Calculated properties

4H-SiC(0001):OH (all top Si atoms singly terminated), O atom (bonded to C and Hf; accepting an H bond from O; one of 4 alike) of intact adsorbed Hf(OMe)4, coverage 1.02 × 10¹⁴ cm⁻² / HSE06 ΔSCF on r2SCAN+rVV10 geometries (remark: not checked against measurements; an idealized termination) / O 1s binding energy shift relative to O bonded to C and Hf in gas-phase Hf(OMe)4 -1.31 eV
low-density a-InGaZnO4 model with ρ = 4.75 g·cm⁻³, O atom (neighbours Ga at 1.94 Å (which has 4 O), Zn at 2.00 Å (4 O), In at 2.17 Å (5 O), In at 2.25 Å (5 O); 1.8 Å from the defect) at an O vacancy (charge +2; the missing O was bonded to 2 In and 1 Ga; nearest metals Ga at 1.7 Å, In at 2.5 Å, In at 2.7 Å, Zn at 3.1 Å and In at 3.4 Å) / LAK ΔSCF on r2SCAN geometries (remark: not checked against measurements; a learned potential made the glass; without the cell's charged background, about 0.2 eV higher per unit of positive charge) / O 1s core-level binding energy shift relative to the O average in the defect-free film 0.70 eV
SiO2 on Si(001), O atom (bonded to 1 Si at 1.64 Å and 1 As at 1.80 Å with an angle of 134°; bonded to the added As; 1.9 Å into the amorphous SiO2 from the interface) at a Si dangling bond (backed by three O) with As in place of the Si (charge 0; 3.0 Å into the amorphous SiO2 from the interface) in a stack / HSE06 ΔSCF (remark: atoms' shifts narrowly missed their lab check; one small model of the interface) / O 1s CLS vs. mean BE inside defect-free a-SiO2 -1.14 eV
clean Cu(111), O atom (in C8H8O2Ru; bonded to C; one of 2 alike) of reacted tricarbonyl(1,3-cyclohexadiene)ruthenium (split into C8H8O2Ru (on Cu) and CO (on Cu)), coverage 1.14 × 10¹⁴ cm⁻² / RPBE ΔSCF on r2SCAN+rVV10 geometries (remark: not checked against measurements; other products may be lower) / core-level O 1s binding-energy shift (relative to O bonded to C in gaseous Ru(chd)(CO)3, after adding the adsorbate-free surface's work function) -2.42 eV
Si(100)-(2×1), with one OH and one H on each dimer, and every OH on the same side of the row, O atom (in a molecule with no bond to the surface; bonded to C; accepting an H bond from O) of intact adsorbed HCOOH, coverage 0.85 per nm² / r2SCAN ΔSCF on r2SCAN+rVV10 geometries (remark: not checked against measurements; at best metastable, as a reacted form is lower; less sure, as electrons probably drifted into a level that the hole pulls down) / O 1s binding energy shift relative to O bonded to C in gas-phase HCOOH -1.95 eV / final-state relaxation contribution to the O 1s chemical shift from oxygen bonded to carbon in the free HCOOH molecule -1.99 eV
a-InZnO (In:Zn = 1:5), O atom (of a hydroxyl; neighbours Zn at 2.01 Å (which has 4 O), Zn at 2.08 Å (5 O), In at 2.25 Å (5 O); H at 0.991 Å; 0.99 Å from the defect) at interstitial H (charge +1; as a hydroxyl; nearest metals Zn at 2.4 Å, In at 2.8 Å, Zn at 2.8 Å, Zn at 2.8 Å and In at 2.9 Å) / LAK ΔSCF on r2SCAN geometries (remark: a learned potential made the glass; includes a lasting rearrangement of the glass; without the cell's charged background, about 0.2 eV higher per unit of positive charge) / O 1s core-level binding energy shift relative to the O average in the defect-free film 1.52 eV
alpha-quartz SiO2 (P3_221), hydrogen–aluminum complex (H_i–Al_Si), charge 0, atom: O with 1 H at 0.98 Å, 1 Si at 1.69 Å and 1 Al at 1.89 Å, 1.0 Å from the defect / HSE06 ΔSCF on r2SCAN geometries (remark: such values missed their lab check) / O 1s core-level shift relative to the perfect crystal 2.08 eV
amorphous 1:3:2 indium-gallium-zinc oxide, O atom (neighbours Ga at 1.89 Å (which has 3 O), Zn at 2.02 Å (4 O), Zn at 2.04 Å (4 O), In at 2.26 Å (6 O); 2.75 Å from the defect) at interstitial H (charge -1; as H on metal; nearest metals Ga at 1.6 Å, Ga at 2.5 Å, Zn at 2.8 Å, Zn at 2.9 Å and Zn at 3.4 Å) / LAK ΔSCF on r2SCAN geometries (remark: not checked against measurements; a learned potential made the glass; usually not the lowest form at this charge; includes a lasting rearrangement of the glass; without the cell's charged background, about 0.2 eV higher per unit of positive charge) / O 1s core-level binding energy shift relative to the O average in the defect-free film -0.04 eV
rutile GeO2, hydrogen–arsenic complex (H_i–As_Ge), charge 0, atom: O with 1 H at 0.98 Å, 2 Ge at 1.92 Å, 1 As at 2.31 Å and 1 O at 2.44 Å, 1.0 Å from the defect / r2SCAN ΔSCF (remark: such values missed their lab check) / O 1s core-level shift relative to the perfect crystal 1.06 eV / initial-state O 1s binding-energy shift with respect to the pristine crystal 0.82 eV / ΔEB(O 1s) due to final-state effects (vs. the pristine host) 0.24 eV
hydroxylated wurtzite ZnO(0001), with 5.6 bridging OH per nm², O atom (in C5H7O2; bonded to C, and to Zn of the surface; one of 2 alike) of reacted acetylacetone (enol) (split into C5H7O2 (on Zn) and H (on O)), coverage 0.92 per nm² / PBEsol ΔSCF on r2SCAN+rVV10 geometries (remark: not checked against measurements; the slab has an unscreened polarization field; other products may be lower) / chemical shift ΔEb of the O 1s photoelectron line against C-bonded O in acetylacetone vapour -2.35 eV
clean (110) surface of NiAl, O atom (bonded to 2 Al and Ni of the surface) of adsorbed atomic O, coverage 1.08 × 10¹⁴ cm⁻² / RPBE ΔSCF on r2SCAN+rVV10 geometries (remark: not checked against measurements) / O 1s binding energy shift relative to O bonded to 2 H in gas-phase H2O, with the work function of the adsorbate-free surface added -5.54 eV
monoclinic HfO2 (P21/c), Si on Hf's site, charge 0, atom: O with 3 Hf at 2.06 to 2.16 Å, 2.8 Å from the defect / HSE06 ΔSCF on r2SCAN geometries (remark: such values missed their lab check) / O 1s core-level shift relative to the same site in the perfect crystal -0.84 eV / O 1s XPS chemical shift vs. the mean of all oxygen sites in the defect-free crystal -0.58 eV
SiO2 over Si3N4, O atom (bonded to 2 Si at 1.59 to 1.61 Å with an angle of 134°; 4.1 Å from the defect's centre; 0.7 Å into the amorphous SiO2 from the interface) at an O vacancy (charge 0; 2.7 Å into the amorphous SiO2 from the interface) in a stack / HSE06 ΔSCF (remark: atoms' shifts narrowly missed their lab check; one small model of the interface) / O 1s BE shift vs. the same atom without the defect -0.02 eV
A-type La2O3, oxygen-site carbon (C_O), charge -2, on the O site with 6 La at 2.73 Å, atom: O with 4 La at 2.33 to 2.39 Å, 3.2 Å from the defect / PBEsol ΔSCF on r2SCAN geometries (remark: such values missed their lab check) / O 1s core-level shift relative to the same site in the perfect crystal -0.32 eV / O 1s XPS chemical shift vs. the mean of all oxygen sites in the defect-free crystal -0.19 eV
a-Al2O3 on monolayer MoS2, O atom (bonded to 2 Al at 1.68 to 1.72 Å with an angle of 119°; 3.1 Å from the defect's centre; 2.1 Å into the amorphous Al2O3 from the interface) at an O dangling bond (backed by two Al) with added H (charge 0; 1.7 Å into the amorphous Al2O3 from the interface) in a stack / HSE06 ΔSCF on HSE06+D3(BJ) geometries (remark: atoms' shifts narrowly missed their lab check; one small model of the interface; includes a wider rearrangement of the stack) / O 1s BE shift vs. the same atom without the defect -2.09 eV
amorphous 4:1:1 indium-gallium-zinc oxide, O atom (of a hydroxyl; neighbours Ga at 2.00 Å (which has 6 O), In at 2.18 Å (6 O), In at 2.51 Å (6 O); H at 0.993 Å; 0.99 Å from the defect) at interstitial H (charge +1; as a hydroxyl; nearest metals Ga at 2.4 Å, In at 2.6 Å, In at 2.6 Å, In at 2.9 Å and Ga at 3.2 Å) / LAK ΔSCF on r2SCAN geometries (remark: a learned potential made the glass; without the cell's charged background, about 0.2 eV higher per unit of positive charge) / O 1s core-level binding energy shift relative to the O average in the defect-free film 1.55 eV